r2SCAN meta-GGA gives an O atom (neighbours Ga at 1.82 Å (which has 4 O), Ga at 1.93 Å (5 O), In at 2.19 Å (5 O), Zn at 2.31 Å (5 O); 2.58 Å from the defect) at an O vacancy (charge +2; the missing O was bonded to 2 In, 1 Ga and 1 Zn; nearest metals In at 2.3 Å, Zn at 2.3 Å, In at 2.9 Å, Ga at 2.9 Å and Ga at 3.4 Å) in a-In–Ga–Zn–O with cation ratio In:Ga:Zn = 2:3:1 (remark: such values missed their lab check; a learned potential made the glass) a quadrupole coupling C_Q of ¹⁷O of -3.08 MHz and a field-gradient asymmetry η of 0.69.
binary-encounter-Bethe (BEB) theory on G0W0 levels//ωB97X-D3(BJ) gives gaseous InH3(CO) (name: carbonyltrihydridoindium) (remark: not checked against measurements) a total electron-impact ionization cross section at 100 eV of 8.35 Å², a total electron-impact ionization cross section at 200 eV of 6.92 Å², a total electron-impact ionization cross section at 500 eV of 4.29 Å² and a total electron-impact ionization cross section at 1000 eV of 2.67 Å².
transition-state theory on rev-vdW-DF2//r²SCAN+rVV10 gives the etch step CHF3(g) → CF2 (near the surface, with no covalent bond to it) + F (on 2 Zr) + H (on 1 O) (CHF3 breaking its C-F bond) on clean (001)-oriented slab of monoclinic ZrO$_{2}$ (lateral cell area of 1.07 nm²) (remark: not checked against measurements; other bonds change too; the surface is metastable, as it has a lower form) a log10 of the rate of crossing the barrier in s⁻¹ (from the gas at 1 Torr, per free site, 25 °C) of -1.2, a log10 of the rate of crossing the barrier in s⁻¹ (from the gas at 1 Torr, per free site, 250 °C) of 0.1, a log10 of the rate of crossing the barrier in s⁻¹ (from the gas at 1 Torr, per free site, 600 °C) of 1.0, a log10 of the rate constant of crossing the barrier in s⁻¹ (from the adsorbed state, 25 °C) of 3.0, a log10 of the rate constant of crossing the barrier in s⁻¹ (from the adsorbed state, 250 °C) of 7.1 and a log10 of the rate constant of crossing the barrier in s⁻¹ (from the adsorbed state, 600 °C) of 9.3.
RPBE on r²SCAN geometries gives Y on Ti's site in TiAl3 in I4/mmm (rich limits set by the pure elements or spontaneous vacancies, ignoring other compounds) (remark: not checked against measurements) a solution energy (Ti-rich, Y from bulk Y) of 1.01 eV and a solution energy (Al-rich, Y from bulk Y) of -0.55 eV.
r2SCAN meta-GGA gives a pair made of a substitutional Y impurity at the Hf site and a substitutional Ti impurity at the Hf site (YHf–TiHf) in ordered Hf$_{0.5}$Zr$_{0.5}$O$_{2}$ in Pc (ferroelectric orthorhombic phase with alternating (001) planes of Hf and Zr, q = -1) a Bader charge of O (one atom 0.9 Å from the defect's centre) of -1.23 e, a Bader charge of O (one atom 2.2 Å from the defect's centre) of -1.32 e, a Bader charge of O (one atom 2.5 Å from the defect's centre, the lower in value of 2 sorts there) of -1.34 e, a Bader charge of O (one atom 2.5 Å from the defect's centre, the higher in value of 2 sorts there) of -1.28 e, a Bader charge of O (one atom 2.6 Å from the defect's centre) of -1.32 e and a Bader charge of O (one atom 2.8 Å from the defect's centre) of -1.31 e.
r2SCAN meta-GGA gives a pair of substitutional titanium (replacing cobalt) and interstitial carbon atoms in Co in Fm$\bar{3}$m (separated by 3.92 Å, 1 host atom adjacent to both, 6 Co around C, 108-site supercell) (remark: not checked against measurements; r2SCAN overstates cobalt's moment) a binding energy (positive if they attract) of 0.025 eV.
r2SCAN meta-GGA gives a pair of substitutional titanium (replacing rhodium) and interstitial nitrogen atoms in Rh in Fm$\bar{3}$m (supercell size: 108 sites) (remark: not checked against measurements; the interaction reaches far, so further shells and periodic images may matter; only an order of magnitude, with no vibrational entropy) a log10 of the equilibrium pairing constant (the pairs' concentration over the product of the lone atoms', all per host atom, in dilute solution at 100 °C) of 5.9 and a log10 of the equilibrium pairing constant (the pairs' concentration over the product of the lone atoms', all per host atom, in dilute solution at 400 °C) of 3.6.
PBEsol on HSE06 geometries gives a pair made of an O vacancy and a substitutional F impurity at the O site (VO–FO) in rutile GeO$_{2}$ (charge 0, spin 1/2, about C2v symmetry, nucleus: O with 3 Ge at 1.88 to 1.89 Å, 4.37 Å from the atom with the most spin, mean of 4 alike) an isotropic ¹⁷O hyperfine coupling a of -9.72 MHz, an axial ¹⁷O hyperfine coupling b (A∥ = a + 2b) of -0.93 MHz, a quadrupole coupling eQVzz/h of ¹⁷O of 7.62 MHz and a net spin on the atom (in its Voronoi cell) of 0.006 electrons.
r2SCAN meta-GGA gives Hf on Ga's site next to a vacancy of Ga in β-Ga2O3 in C2/m (in its lowest form at each charge) (remark: not checked against measurements) a lowest principal value of the elastic dipole (positive if it expands the crystal) (charge -2, Fermi level at the valence band top) of 1.6 eV, a middle principal value of the elastic dipole (positive if it expands the crystal) (charge -2, Fermi level at the valence band top) of 8.6 eV and a highest principal value of the elastic dipole (positive if it expands the crystal) (charge -2, Fermi level at the valence band top) of 18.1 eV.
HSE06 ΔSCF on r²SCAN geometries gives the O atom (of those within 4 Å) whose 1s level changes most at an O vacancy holding two H (charge 0) in a-In–Ga–Zn–O with cation ratio In:Ga:Zn = 5:1:3 (remark: not checked against measurements; a learned potential made the glass; some sites include a lasting rearrangement of the glass) a core-level O 1s binding-energy shift (relative to its element's mean in the defect-free film, mean over 6 sites) of -0.16 eV, a core-level O 1s binding-energy shift (relative to its element's mean in the defect-free film, lowest of 6 sites) of -0.96 eV, a core-level O 1s binding-energy shift (relative to its element's mean in the defect-free film, highest of 6 sites) of 0.42 eV and a scatter (1σ) of the core-level O 1s binding-energy shift (over 6 sites) of 0.59 eV.
HSE06 hybrid DFT gives F_O in amorphous Ga-Zn oxide (Ga:Zn = 1:1) (O site originally coordinated by two Ga at 1.80 and 1.83 Å and one Zn at 1.95 Å) (remark: a learned potential made the glass; not checked against measurements; one site in one model) a Fermi level, counted upwards from the conduction band minimum, at which the ion takes two electrons and parts into a neutral O vacancy and a distant ion (charge +1) of 0.10 eV.
LAK on r²SCAN geometries gives an O atom (neighbours Ga at 1.85 Å (which has 4 O), Ga at 2.13 Å (5 O), In at 2.22 Å (4 O), In at 2.61 Å (4 O); 2.95 Å from the defect) at an O vacancy with one H 2.4 Å away (charge 0; as H on metal; the missing O was bonded to 2 In, 1 Ga and 1 Zn; the metals nearest to the vacant site are In at 2.0 Å, In at 2.1 Å, Ga at 2.2 Å, Zn at 2.5 Å and Zn at 3.6 Å) in a-In–Ga–Zn–O with cation ratio In:Ga:Zn = 1:3:2 (remark: a learned potential made the glass; this form is never the stable one in HSE06) a net s spin on the atom (in its PAW sphere) of 0.015 electrons and a net p spin on the atom (in its PAW sphere) of 0.068 electrons.